Relaxed structures from a DFT study of Pt(MeCp)Me3 adsorbed on θ-TaN(0001), with a full layer of NH in the places of the next N

They can include metastable forms and reference structures, such as a clean host or a free molecule. Learned potentials proposed many of the starting structures, and made any amorphous part.

A slab (C9H28N48PtTa48), relaxed in r2SCAN+rVV10 with the first 36 atoms held:
134
Lattice="10.1499 0 0 -5.0749 8.79 0 0 0 32" pbc="T T F"
Ta 0 0 5
Ta 5.075 0 5
Ta 2.537 1.465 5
Ta 7.612 1.465 5
Ta 0 2.93 5
Ta 5.075 2.93 5
Ta -2.537 4.395 5
Ta 2.537 4.395 5
Ta 0 5.86 5
Ta 5.075 5.86 5
Ta -2.537 7.325 5
Ta 2.537 7.325 5
N 3.383 0 6.44
N 8.458 0 6.44
N 0.846 1.465 6.44
N 5.921 1.465 6.44
N -1.692 2.93 6.44
N 3.383 2.93 6.44
N 0.846 4.395 6.44
N 5.921 4.395 6.44
N -1.692 5.86 6.44
N 3.383 5.86 6.44
N -4.229 7.325 6.44
N 0.846 7.325 6.44
Ta 0 0 7.88
Ta 5.075 0 7.88
Ta 2.537 1.465 7.88
Ta 7.612 1.465 7.88
Ta 0 2.93 7.88
Ta 5.075 2.93 7.88
Ta -2.537 4.395 7.88
Ta 2.537 4.395 7.88
Ta 0 5.86 7.88
Ta 5.075 5.86 7.88
Ta -2.537 7.325 7.88
Ta 2.537 7.325 7.88
N 3.383 -0.001 9.312
N 8.457 0 9.313
N 0.845 1.465 9.313
N 5.921 1.465 9.313
N 3.383 2.929 9.312
N 8.457 2.929 9.314
N 0.845 4.394 9.313
N 5.921 4.395 9.313
N -1.692 5.859 9.313
N 3.383 5.86 9.312
N -4.23 7.325 9.313
N 0.845 7.324 9.312
Ta 10.148 0 10.771
Ta 2.537 1.464 10.769
Ta 7.612 1.464 10.774
Ta -0.002 2.928 10.771
Ta 5.075 2.929 10.77
Ta 2.537 4.393 10.769
Ta 7.611 4.393 10.771
Ta -0.002 5.857 10.768
Ta 5.074 5.859 10.77
Ta -2.539 7.324 10.769
Ta 2.536 7.324 10.769
Ta 0 8.789 10.769
N 0.847 1.464 12.176
N 5.92 1.464 12.178
N 3.384 2.929 12.174
N 8.457 2.929 12.181
N 0.845 4.393 12.174
N 5.92 4.396 12.176
N -1.694 5.859 12.174
N 3.382 5.859 12.173
N 0.844 7.322 12.172
N 5.919 7.326 12.175
N -1.692 8.789 12.172
N 3.382 8.789 12.178
Ta -0.002 0.002 13.639
Ta 2.542 1.463 13.635
Ta -0.001 2.926 13.641
Ta 5.077 2.931 13.637
Ta 2.537 4.391 13.635
Ta 7.609 4.393 13.641
Ta -0.004 5.854 13.633
Ta 5.071 5.862 13.638
Ta -2.541 7.325 13.634
Ta 2.533 7.322 13.633
Ta 0.001 8.785 13.634
Ta 7.611 1.464 13.653
N 3.385 0.001 14.869
N 0.855 1.465 14.871
N 5.908 1.464 14.874
N -1.687 2.937 14.881
N 3.384 2.931 14.871
N 0.85 4.401 14.867
N 5.917 4.4 14.873
N -1.69 5.867 14.864
N 3.382 5.861 14.871
N -4.228 7.325 14.873
N 0.844 7.322 14.868
N 3.385 8.778 14.872
H 3.386 -0.001 15.882
H 0.904 1.479 15.881
H 5.809 1.46 15.88
H 3.369 2.941 15.883
H -1.656 2.982 15.892
H 0.863 4.438 15.878
H 5.905 4.412 15.886
H -1.673 5.89 15.875
H 3.377 5.855 15.883
H -4.202 7.311 15.884
H 0.841 7.326 15.88
H 3.413 8.686 15.876
H 7.518 1.301 16.882
H 0.343 2.969 17.219
H -2.46 4.61 17.322
H -0.072 0.216 17.404
C 7.545 1.328 17.963
H -0.986 5.351 17.988
H 4.211 7.597 18.102
C -1.895 4.8 18.238
C 0.418 3.16 18.291
C 4.562 8.611 18.322
H 5.775 2.592 18.488
H 0.849 4.15 18.45
C 8.508 0.672 18.795
C 6.614 1.997 18.817
H 1.07 2.413 18.753
H -2.498 5.401 18.922
Pt -1.46 2.986 19.111
H -4.804 8.535 19.076
C 8.18 0.961 20.147
C 7.001 1.779 20.161
H -0.272 5.058 20.281
C -0.694 4.124 20.651
H 8.717 0.604 21.012
H 6.497 2.154 21.038
H 0.087 3.56 21.164
H -1.498 4.353 21.352

A slab (C9H28N48PtTa48), relaxed in r2SCAN+rVV10 with the first 36 atoms held:
134
Lattice="10.1499 0 0 -5.0749 8.79 0 0 0 32" pbc="T T F"
Ta 0 0 5
Ta 5.075 0 5
Ta 2.537 1.465 5
Ta 7.612 1.465 5
Ta 0 2.93 5
Ta 5.075 2.93 5
Ta -2.537 4.395 5
Ta 2.537 4.395 5
Ta 0 5.86 5
Ta 5.075 5.86 5
Ta -2.537 7.325 5
Ta 2.537 7.325 5
N 3.383 0 6.44
N 8.458 0 6.44
N 0.846 1.465 6.44
N 5.921 1.465 6.44
N -1.692 2.93 6.44
N 3.383 2.93 6.44
N 0.846 4.395 6.44
N 5.921 4.395 6.44
N -1.692 5.86 6.44
N 3.383 5.86 6.44
N -4.229 7.325 6.44
N 0.846 7.325 6.44
Ta 0 0 7.88
Ta 5.075 0 7.88
Ta 2.537 1.465 7.88
Ta 7.612 1.465 7.88
Ta 0 2.93 7.88
Ta 5.075 2.93 7.88
Ta -2.537 4.395 7.88
Ta 2.537 4.395 7.88
Ta 0 5.86 7.88
Ta 5.075 5.86 7.88
Ta -2.537 7.325 7.88
Ta 2.537 7.325 7.88
N 8.457 0 9.312
N 0.845 1.464 9.312
N 5.92 1.465 9.313
N -1.692 2.93 9.313
N 3.383 2.929 9.313
N 0.846 4.395 9.313
N 5.921 4.394 9.313
N -1.692 5.859 9.313
N 3.383 5.86 9.312
N -4.229 7.324 9.313
N 0.845 7.324 9.313
N -1.692 8.789 9.313
Ta 2.537 1.463 10.769
Ta 7.61 1.464 10.77
Ta -0.001 2.929 10.769
Ta 5.074 2.929 10.772
Ta 2.537 4.394 10.769
Ta 7.611 4.393 10.773
Ta -0.002 5.858 10.771
Ta 5.074 5.858 10.77
Ta -2.539 7.322 10.771
Ta 2.536 7.324 10.769
Ta -0.002 8.788 10.77
Ta 5.074 8.789 10.769
N 8.457 0 12.173
N 0.845 1.464 12.173
N 5.918 1.464 12.176
N -1.691 2.928 12.176
N 3.384 2.929 12.175
N 0.847 4.395 12.174
N 5.92 4.395 12.18
N -1.693 5.857 12.179
N 3.382 5.861 12.173
N 0.844 7.324 12.174
N 5.919 7.325 12.175
N -1.694 8.788 12.174
Ta 10.147 0 13.636
Ta 2.536 1.462 13.634
Ta 7.606 1.464 13.634
Ta 0.002 2.931 13.633
Ta 5.075 2.928 13.645
Ta 2.54 4.394 13.635
Ta 7.612 4.389 13.65
Ta -0.001 5.856 13.64
Ta 5.073 5.86 13.636
Ta -2.54 7.32 13.639
Ta 2.535 7.326 13.634
Ta -0.005 8.785 13.637
N 3.383 0.005 14.868
N 8.458 0.001 14.869
N 0.847 1.466 14.869
N 5.921 1.46 14.873
N -1.681 2.916 14.871
N 3.378 2.931 14.873
N 0.85 4.394 14.871
N 5.916 4.401 14.877
N -1.689 5.863 14.879
N 3.375 5.863 14.865
N -4.231 7.329 14.868
N 0.846 7.326 14.872
H 3.383 0.04 15.88
H 5.935 1.447 15.884
H 0.857 1.462 15.882
H -1.61 2.824 15.875
H 3.339 2.93 15.884
H 0.857 4.389 15.883
H 5.891 4.472 15.885
H -1.675 5.904 15.89
H 3.337 5.88 15.876
H 0.856 7.338 15.884
H -4.227 7.354 15.878
H 3.394 8.782 15.882
H 7.649 4.149 16.937
H 4.805 6.002 17.181
H -2.437 7.486 17.249
H 5.077 3.203 17.332
C 7.593 4.207 18.015
H -3.741 8.434 17.992
C 4.755 6.347 18.216
H 4.478 7.403 18.225
C -2.917 7.747 18.194
H 5.579 1.839 18.327
C 5.358 2.911 18.346
H -0.686 5.306 18.567
C 6.545 3.673 18.83
H 3.996 5.777 18.76
H -2.198 8.243 18.849
C -1.591 4.807 18.882
H 4.497 3.056 19.001
Pt 6.586 6.007 19.087
C 6.857 3.969 20.184
C -2.039 4.666 20.218
H -4.632 8.19 20.17
C 5.898 7.254 20.579
H 6.261 3.689 21.04
H -1.527 5.013 21.102
H 5.097 6.753 21.125
H -3.429 7.474 21.261

A slab (C9H28N48PtTa48), relaxed in r2SCAN+rVV10 with the first 36 atoms held:
134
Lattice="10.1499 0 0 -5.0749 8.79 0 0 0 32" pbc="T T F"
Ta 0 0 5
Ta 5.075 0 5
Ta 2.537 1.465 5
Ta 7.612 1.465 5
Ta 0 2.93 5
Ta 5.075 2.93 5
Ta -2.537 4.395 5
Ta 2.537 4.395 5
Ta 0 5.86 5
Ta 5.075 5.86 5
Ta -2.537 7.325 5
Ta 2.537 7.325 5
N 3.383 0 6.44
N 8.458 0 6.44
N 0.846 1.465 6.44
N 5.921 1.465 6.44
N -1.692 2.93 6.44
N 3.383 2.93 6.44
N 0.846 4.395 6.44
N 5.921 4.395 6.44
N -1.692 5.86 6.44
N 3.383 5.86 6.44
N -4.229 7.325 6.44
N 0.846 7.325 6.44
Ta 0 0 7.88
Ta 5.075 0 7.88
Ta 2.537 1.465 7.88
Ta 7.612 1.465 7.88
Ta 0 2.93 7.88
Ta 5.075 2.93 7.88
Ta -2.537 4.395 7.88
Ta 2.537 4.395 7.88
Ta 0 5.86 7.88
Ta 5.075 5.86 7.88
Ta -2.537 7.325 7.88
Ta 2.537 7.325 7.88
N 3.382 0 9.313
N 8.457 -0.001 9.312
N 0.846 1.465 9.313
N 5.921 1.465 9.313
N -1.691 2.929 9.313
N 3.383 2.929 9.313
N 0.845 4.395 9.313
N 5.921 4.394 9.312
N -1.692 5.86 9.313
N 3.382 5.859 9.313
N -4.229 7.324 9.312
N 0.845 7.325 9.313
Ta 5.073 0 10.77
Ta 2.536 1.464 10.772
Ta 7.612 1.464 10.77
Ta 0 2.929 10.771
Ta 5.074 2.929 10.77
Ta -2.537 4.393 10.77
Ta 2.536 4.393 10.771
Ta -0.001 5.859 10.77
Ta 5.074 5.857 10.769
Ta -2.538 7.324 10.77
Ta 2.536 7.323 10.769
Ta 5.074 8.788 10.768
N 3.38 0.001 12.177
N 0.845 1.462 12.177
N 5.922 1.465 12.175
N -1.689 2.928 12.175
N 3.384 2.93 12.178
N 0.844 4.396 12.177
N 5.923 4.393 12.174
N -1.692 5.86 12.175
N 3.382 5.859 12.174
N 0.844 7.327 12.174
N 5.92 7.321 12.172
N 3.381 8.787 12.173
Ta 5.069 0.005 13.637
Ta 2.535 1.467 13.648
Ta 7.616 1.462 13.637
Ta 0.004 2.928 13.644
Ta 5.078 2.928 13.639
Ta -2.533 4.391 13.636
Ta 2.534 4.394 13.637
Ta -0.003 5.863 13.637
Ta 5.073 5.853 13.635
Ta -2.541 7.324 13.637
Ta 2.532 7.321 13.637
Ta 5.072 8.782 13.63
N 0.837 1.453 14.872
N 5.927 1.466 14.873
N -1.691 2.929 14.874
N 3.39 2.939 14.873
N 0.843 4.403 14.874
N 5.93 4.398 14.867
N -1.692 5.862 14.872
N 3.387 5.862 14.867
N 0.842 7.334 14.868
N 5.919 7.323 14.869
N -1.694 8.788 14.875
N 3.384 8.788 14.87
H 0.769 1.355 15.876
H 5.963 1.467 15.884
H 8.452 2.929 15.887
H 3.416 3.01 15.88
H 0.836 4.449 15.884
H 5.966 4.43 15.877
H -1.694 5.871 15.884
H 3.407 5.875 15.878
H 5.913 7.317 15.881
H 0.847 7.376 15.879
H -1.693 8.769 15.886
H 3.382 8.782 15.882
H 1.626 2.717 16.915
H 1.645 6.084 17.193
H 4.578 4.3 17.289
H 4.155 1.71 17.365
C 1.663 2.791 17.992
H 4.763 5.91 18.014
H 2.916 7.023 18.003
C 4.55 4.86 18.225
C 2.085 6.333 18.16
H 3.621 0.381 18.388
C 3.861 1.449 18.384
H -0.191 3.941 18.491
C 2.682 2.244 18.835
C 0.696 3.426 18.831
H 1.338 6.82 18.792
H 5.31 4.474 18.909
H 4.718 1.597 19.041
Pt 2.69 4.582 19.061
H 3.944 6.67 20.128
C 2.35 2.566 20.178
C 1.113 3.293 20.178
C 3.381 5.836 20.546
H 2.924 2.287 21.05
H 0.593 3.664 21.047
H 2.532 6.226 21.108
H 4.031 5.268 21.214

A slab (C9H28N48PtTa48), relaxed in r2SCAN+rVV10 with the first 36 atoms held:
134
Lattice="10.1499 0 0 -5.0749 8.79 0 0 0 32" pbc="T T F"
Ta 0 0 5
Ta 5.075 0 5
Ta 2.537 1.465 5
Ta 7.612 1.465 5
Ta 0 2.93 5
Ta 5.075 2.93 5
Ta -2.537 4.395 5
Ta 2.537 4.395 5
Ta 0 5.86 5
Ta 5.075 5.86 5
Ta -2.537 7.325 5
Ta 2.537 7.325 5
N 3.383 0 6.44
N 8.458 0 6.44
N 0.846 1.465 6.44
N 5.921 1.465 6.44
N -1.692 2.93 6.44
N 3.383 2.93 6.44
N 0.846 4.395 6.44
N 5.921 4.395 6.44
N -1.692 5.86 6.44
N 3.383 5.86 6.44
N -4.229 7.325 6.44
N 0.846 7.325 6.44
Ta 0 0 7.88
Ta 5.075 0 7.88
Ta 2.537 1.465 7.88
Ta 7.612 1.465 7.88
Ta 0 2.93 7.88
Ta 5.075 2.93 7.88
Ta -2.537 4.395 7.88
Ta 2.537 4.395 7.88
Ta 0 5.86 7.88
Ta 5.075 5.86 7.88
Ta -2.537 7.325 7.88
Ta 2.537 7.325 7.88
N 3.382 0 9.313
N 8.458 -0.001 9.312
N 0.846 1.464 9.313
N 5.92 1.464 9.312
N -1.692 2.93 9.313
N 3.382 2.929 9.313
N 0.845 4.395 9.313
N 5.92 4.394 9.312
N -1.692 5.86 9.313
N 3.383 5.859 9.313
N -4.229 7.324 9.313
N 0.845 7.325 9.312
Ta 5.073 -0.001 10.77
Ta 2.536 1.464 10.773
Ta 7.613 1.463 10.769
Ta 0 2.928 10.771
Ta 5.074 2.928 10.769
Ta 2.536 4.392 10.771
Ta 7.612 4.394 10.769
Ta -0.001 5.859 10.769
Ta 5.074 5.858 10.77
Ta -2.539 7.325 10.771
Ta 2.536 7.323 10.768
Ta 5.074 8.788 10.77
N 3.382 0 12.178
N 0.845 1.464 12.178
N 5.923 1.464 12.174
N -1.692 2.93 12.174
N 3.383 2.929 12.178
N 0.844 4.395 12.176
N 5.921 4.394 12.174
N -1.693 5.861 12.174
N 3.382 5.857 12.174
N 0.844 7.325 12.173
N 5.919 7.323 12.175
N 3.382 8.788 12.173
Ta 5.073 0.002 13.637
Ta 7.617 1.463 13.638
Ta 0.001 2.929 13.638
Ta 5.077 2.926 13.633
Ta -2.537 4.396 13.635
Ta 2.534 4.391 13.641
Ta -0.004 5.862 13.635
Ta 5.072 5.854 13.638
Ta -2.542 7.326 13.64
Ta 2.534 7.319 13.631
Ta 5.074 8.786 13.637
Ta 2.535 1.464 13.651
N 0.836 1.464 14.875
N 5.925 1.466 14.87
N -1.694 2.935 14.87
N 3.394 2.936 14.873
N 0.842 4.402 14.87
N 5.923 4.394 14.87
N -1.691 5.861 14.872
N 3.385 5.864 14.872
N 0.846 7.327 14.869
N 5.917 7.323 14.873
N -1.687 8.786 14.879
N 3.379 8.782 14.862
H 0.77 1.472 15.884
H 5.938 1.469 15.883
H 3.483 2.982 15.877
H 8.432 2.966 15.881
H 0.811 4.429 15.88
H 5.942 4.398 15.883
H -1.684 5.854 15.885
H 3.401 5.906 15.883
H 0.855 7.334 15.882
H 5.912 7.335 15.886
H -1.638 8.74 15.888
H 3.364 8.762 15.873
H 2.499 1.574 16.939
H 9.074 1.348 17.144
H 2.421 4.335 17.228
H -0.274 3.878 17.495
C 2.448 1.656 18.016
H 3.939 4.39 18.118
H 4.366 8.696 18.123
C 9.15 0.959 18.16
C 2.862 4.217 18.22
H -1.661 3.502 18.534
C -0.582 3.666 18.522
H 8.178 1.043 18.648
H -2.957 8.328 18.677
C 2.606 2.856 18.772
C 2.266 0.575 18.94
H 2.462 4.993 18.873
Pt 0.452 2.012 19.178
H -0.344 4.519 19.162
C 2.496 2.52 20.152
C 2.296 1.103 20.25
H 8.328 2.441 20.494
C -0.866 1.99 20.761
H 2.587 3.211 20.976
H 9.113 0.958 21.073
H 2.177 0.542 21.164
H -0.426 2.552 21.587

A slab (C9H28N48PtTa48), relaxed in r2SCAN+rVV10 with the first 36 atoms held:
134
Lattice="10.1499 0 0 -5.0749 8.79 0 0 0 32" pbc="T T F"
Ta 0 0 5
Ta 5.075 0 5
Ta 2.537 1.465 5
Ta 7.612 1.465 5
Ta 0 2.93 5
Ta 5.075 2.93 5
Ta -2.537 4.395 5
Ta 2.537 4.395 5
Ta 0 5.86 5
Ta 5.075 5.86 5
Ta -2.537 7.325 5
Ta 2.537 7.325 5
N 3.383 0 6.44
N 8.458 0 6.44
N 0.846 1.465 6.44
N 5.921 1.465 6.44
N -1.692 2.93 6.44
N 3.383 2.93 6.44
N 0.846 4.395 6.44
N 5.921 4.395 6.44
N -1.692 5.86 6.44
N 3.383 5.86 6.44
N -4.229 7.325 6.44
N 0.846 7.325 6.44
Ta 0 0 7.88
Ta 5.075 0 7.88
Ta 2.537 1.465 7.88
Ta 7.612 1.465 7.88
Ta 0 2.93 7.88
Ta 5.075 2.93 7.88
Ta -2.537 4.395 7.88
Ta 2.537 4.395 7.88
Ta 0 5.86 7.88
Ta 5.075 5.86 7.88
Ta -2.537 7.325 7.88
Ta 2.537 7.325 7.88
N 3.382 -0.001 9.313
N 8.458 -0.001 9.312
N 0.846 1.465 9.313
N 5.92 1.464 9.312
N -1.692 2.93 9.313
N 3.382 2.929 9.313
N 0.845 4.395 9.313
N 5.921 4.394 9.313
N -1.692 5.86 9.313
N 3.383 5.859 9.312
N -4.229 7.324 9.313
N 0.845 7.324 9.313
Ta 2.537 1.463 10.772
Ta 7.612 1.464 10.769
Ta -0.001 2.929 10.77
Ta 5.074 2.928 10.769
Ta 2.536 4.393 10.769
Ta 7.611 4.394 10.771
Ta -0.002 5.859 10.771
Ta 5.074 5.858 10.769
Ta -2.538 7.324 10.773
Ta 2.537 7.324 10.769
Ta -5.075 8.789 10.77
Ta -0.002 8.788 10.77
N 0.846 1.466 12.176
N 5.922 1.464 12.173
N -1.692 2.93 12.174
N 3.382 2.928 12.175
N 0.845 4.396 12.175
N 5.92 4.392 12.174
N -1.693 5.861 12.179
N 3.382 5.859 12.173
N 0.846 7.324 12.175
N 5.918 7.323 12.176
N -1.692 8.788 12.179
N 3.383 8.789 12.173
Ta 0.002 0.001 13.634
Ta 2.536 1.462 13.646
Ta 7.615 1.463 13.634
Ta -0.002 2.932 13.637
Ta 5.072 2.924 13.635
Ta 2.536 4.393 13.634
Ta 7.609 4.394 13.639
Ta -0.003 5.861 13.64
Ta 5.074 5.853 13.633
Ta -2.543 7.324 13.649
Ta 2.539 7.323 13.636
Ta 0.001 8.788 13.635
N 3.391 0 14.876
N 8.459 0.001 14.87
N 0.841 1.468 14.873
N 5.928 1.471 14.865
N -1.691 2.931 14.872
N 3.386 2.935 14.874
N 0.85 4.393 14.868
N 5.918 4.393 14.871
N -1.691 5.857 14.879
N 3.383 5.861 14.869
N 0.85 7.328 14.868
N 5.903 7.323 14.87
H 8.447 0.009 15.882
H 0.82 1.475 15.884
H 5.964 1.5 15.875
H -1.685 2.929 15.884
H 3.405 2.982 15.884
H 0.881 4.385 15.879
H 5.911 4.401 15.883
H -1.669 5.835 15.89
H 3.374 5.866 15.882
H 0.866 7.336 15.879
H 5.786 7.322 15.874
H -1.608 8.778 15.884
H -2.78 7.416 16.948
H 5.275 0.252 17.246
H 0.08 5.712 17.194
H 2.767 1.316 17.296
H 1.554 6.255 18.021
C -2.692 7.444 18.025
H 1.634 8.422 18.09
C 0.521 5.933 18.167
C 0.614 8.787 18.224
C 2.428 1.241 18.331
H 1.4 1.619 18.364
H -2.712 5.28 18.599
H 0.518 5.033 18.787
C -2.601 8.626 18.826
H 5.712 0.886 18.859
H 3.039 1.903 18.946
C -2.668 6.316 18.903
Pt -0.621 7.384 19.08
H 1.818 7.299 20.138
C -2.547 6.786 20.233
C -2.495 8.219 20.184
C 0.813 7.291 20.559
H 2.656 0.092 21.033
H -2.503 6.178 21.123
H 0.676 6.371 21.131
H 0.698 8.151 21.22

A slab (C9H28N48PtTa48), relaxed in rev-vdW-DF2 with the first 36 atoms held:
134
Lattice="10.1844 0 0 -5.0922 8.8199 0 0 0 32.1088" pbc="T T F"
Ta 0 0 5.017
Ta 5.092 0 5.017
Ta 2.546 1.47 5.017
Ta 7.638 1.47 5.017
Ta 0 2.94 5.017
Ta 5.092 2.94 5.017
Ta -2.546 4.41 5.017
Ta 2.546 4.41 5.017
Ta 0 5.88 5.017
Ta 5.092 5.88 5.017
Ta -2.546 7.35 5.017
Ta 2.546 7.35 5.017
N 3.394 0 6.462
N 8.487 0 6.462
N 0.849 1.47 6.462
N 5.941 1.47 6.462
N -1.698 2.94 6.462
N 3.395 2.94 6.462
N 0.849 4.41 6.462
N 5.941 4.41 6.462
N -1.698 5.88 6.462
N 3.394 5.88 6.462
N -4.243 7.35 6.462
N 0.849 7.35 6.462
Ta 0 0 7.907
Ta 5.092 0 7.907
Ta 2.546 1.47 7.907
Ta 7.638 1.47 7.907
Ta 0 2.94 7.907
Ta 5.092 2.94 7.907
Ta -2.546 4.41 7.907
Ta 2.546 4.41 7.907
Ta 0 5.88 7.907
Ta 5.092 5.88 7.907
Ta -2.546 7.35 7.907
Ta 2.546 7.35 7.907
N 3.395 0 9.344
N 8.487 0 9.345
N 0.848 1.47 9.345
N 5.942 1.47 9.345
N -1.698 2.939 9.345
N 3.395 2.94 9.344
N 0.848 4.409 9.344
N 5.941 4.41 9.345
N -1.698 5.879 9.344
N 3.395 5.88 9.344
N 0.849 7.35 9.344
N -4.244 7.35 9.345
Ta -0.001 0 10.807
Ta 2.546 1.469 10.806
Ta 7.638 1.469 10.809
Ta -0.001 2.938 10.807
Ta 5.093 2.939 10.806
Ta 2.546 4.409 10.805
Ta 7.638 4.409 10.807
Ta -0.001 5.878 10.805
Ta 5.092 5.88 10.806
Ta -2.547 7.349 10.805
Ta 2.546 7.349 10.806
Ta 0 8.819 10.806
N 3.396 0 12.213
N 8.487 0 12.219
N 0.85 1.47 12.216
N 5.942 1.47 12.218
N -1.698 2.939 12.221
N 3.396 2.94 12.214
N 0.849 4.409 12.214
N 5.941 4.412 12.216
N -1.698 5.88 12.214
N 3.395 5.879 12.214
N 0.848 7.348 12.213
N -4.244 7.351 12.215
Ta 0 0.002 13.684
Ta 2.55 1.469 13.68
Ta 7.638 1.469 13.696
Ta 0 2.938 13.684
Ta 5.094 2.941 13.681
Ta 2.547 4.407 13.68
Ta 7.636 4.409 13.685
Ta -0.002 5.876 13.678
Ta 5.09 5.882 13.683
Ta 2.543 7.347 13.678
Ta -2.547 7.35 13.679
Ta 0.001 8.817 13.679
N 3.397 0.002 14.921
N 0.857 1.472 14.922
N 5.931 1.47 14.926
N -1.693 2.947 14.93
N 3.396 2.941 14.922
N 0.853 4.415 14.918
N 5.939 4.414 14.924
N -1.695 5.886 14.916
N 3.395 5.881 14.922
N 0.848 7.349 14.92
N -4.241 7.35 14.924
N 3.397 8.81 14.923
H 3.399 0 15.943
H 0.901 1.49 15.942
H 5.851 1.467 15.943
H 3.386 2.951 15.944
H 0.863 4.443 15.938
H 5.928 4.425 15.946
H -1.681 5.905 15.937
H 3.39 5.877 15.944
H -4.218 7.336 15.945
H 0.847 7.35 15.942
H 3.415 8.731 15.938
H -1.667 2.985 15.951
H 7.561 1.301 17.049
H 0.375 2.991 17.381
H -2.515 4.635 17.438
H -0.042 0.261 17.47
C 7.619 1.336 18.136
H -1.122 5.484 18.183
H 4.382 7.67 18.312
C 0.415 3.313 18.432
C -2 4.854 18.386
C 4.69 8.722 18.446
H 0.749 4.36 18.476
H 5.797 2.525 18.708
C 8.635 0.721 18.945
C 6.679 1.968 19.017
H 1.133 2.687 18.985
H -2.682 5.397 19.058
H -4.653 8.734 19.153
Pt -1.463 3.054 19.261
C 8.329 1 20.31
C 7.111 1.767 20.355
H -0.269 5.159 20.409
C -0.741 4.247 20.798
H 8.906 0.662 21.168
H 6.611 2.122 21.252
H 0.001 3.678 21.376
H -1.579 4.529 21.45

A slab (C9H28N48PtTa48), relaxed in vdW-DF2 with the first 36 atoms held:
134
Lattice="10.427 0 0 -5.2135 9.03 0 0 0 32.8736" pbc="T T F"
Ta 0 0 5.136
Ta 5.214 0 5.136
Ta 2.606 1.505 5.136
Ta 7.82 1.505 5.136
Ta 0 3.01 5.136
Ta 5.214 3.01 5.136
Ta -2.606 4.515 5.136
Ta 2.606 4.515 5.136
Ta 0 6.02 5.136
Ta 5.213 6.02 5.136
Ta -2.606 7.525 5.136
Ta 2.606 7.525 5.136
N 3.475 0 6.616
N 8.689 0 6.616
N 0.869 1.505 6.616
N 6.083 1.505 6.616
N -1.738 3.01 6.616
N 3.475 3.01 6.616
N 0.869 4.515 6.616
N 6.083 4.515 6.616
N -1.738 6.02 6.616
N 3.475 6.02 6.616
N -4.345 7.525 6.616
N 0.869 7.525 6.616
Ta 0 0 8.095
Ta 5.214 0 8.095
Ta 2.606 1.505 8.095
Ta 7.82 1.505 8.095
Ta 0 3.01 8.095
Ta 5.214 3.01 8.095
Ta -2.606 4.515 8.095
Ta 2.606 4.515 8.095
Ta 0 6.02 8.095
Ta 5.213 6.02 8.095
Ta -2.606 7.525 8.095
Ta 2.606 7.525 8.095
N 3.475 -0.001 9.566
N 8.689 0 9.566
N 0.869 1.504 9.566
N 6.082 1.504 9.566
N -1.738 3.009 9.567
N 3.476 3.009 9.566
N 0.869 4.514 9.566
N 6.082 4.515 9.566
N -1.738 6.019 9.566
N 3.475 6.019 9.566
N -4.345 7.525 9.566
N 0.868 7.524 9.566
Ta 10.426 -0.001 11.065
Ta 2.606 1.504 11.064
Ta 7.82 1.504 11.067
Ta -0.001 3.008 11.066
Ta 5.214 3.009 11.065
Ta 2.606 4.513 11.064
Ta 7.819 4.513 11.066
Ta -0.001 6.018 11.064
Ta 5.213 6.019 11.065
Ta -2.608 7.524 11.064
Ta 2.606 7.524 11.064
Ta 0 9.029 11.065
N 0.87 1.505 12.507
N 6.082 1.504 12.508
N 3.476 3.009 12.505
N 8.688 3.009 12.51
N 0.869 4.514 12.506
N 6.082 4.515 12.507
N -1.739 6.019 12.506
N 3.475 6.019 12.505
N -4.345 7.525 12.507
N 0.867 7.523 12.505
N -1.738 9.029 12.505
N 3.475 9.029 12.508
Ta 0 0.001 14.011
Ta 2.609 1.504 14.009
Ta 7.819 1.503 14.018
Ta -0.002 3.007 14.012
Ta 5.215 3.01 14.009
Ta 2.607 4.512 14.009
Ta 7.818 4.513 14.013
Ta -0.003 6.016 14.008
Ta 5.212 6.021 14.011
Ta -2.609 7.525 14.009
Ta 2.604 7.522 14.007
Ta 0 9.027 14.009
N 3.477 0.001 15.26
N 0.875 1.506 15.26
N 6.074 1.505 15.262
N -1.736 3.012 15.266
N 3.476 3.011 15.26
N 0.872 4.519 15.256
N 6.08 4.517 15.262
N -1.737 6.024 15.256
N 3.475 6.021 15.26
N -4.343 7.525 15.262
N 0.868 7.523 15.259
N 3.477 9.022 15.258
H 3.478 0 16.278
H 0.906 1.514 16.277
H 6.021 1.511 16.277
H -1.728 3.027 16.282
H 3.471 3.018 16.278
H 0.883 4.537 16.272
H 6.068 4.526 16.279
H -1.73 6.038 16.272
H 3.472 6.018 16.278
H -4.33 7.516 16.279
H 0.868 7.523 16.277
H 3.492 8.97 16.27
H 7.653 1.174 17.58
H 0.309 3.048 17.807
H -2.669 4.631 17.826
H -0.079 0.282 17.898
H -1.411 5.606 18.633
C 7.764 1.22 18.652
H 4.522 7.863 18.69
C 0.346 3.456 18.818
H 0.591 4.517 18.778
C -2.23 4.903 18.787
C 4.8 8.91 18.857
H 5.901 2.288 19.308
C 8.846 0.657 19.411
H 1.098 2.928 19.41
H -2.987 5.357 19.43
H -4.78 8.921 19.547
C 6.826 1.798 19.574
Pt -1.542 3.127 19.714
C 8.587 0.924 20.79
C 7.331 1.622 20.891
H -0.379 5.281 20.866
C -0.86 4.392 21.271
H 9.209 0.615 21.615
H 6.855 1.94 21.804
H -0.147 3.834 21.878
H -1.719 4.683 21.875
